Computed values

P4/nmm BiOF(001) covered by P2₁/c LaTaO₄(001)
functional: r2SCAN+rVV10 with HSE06 band edges
band offset VBM(film) − VBM(substrate): 0.516 eV
band offset CBM(film) − CBM(substrate): 1.31 eV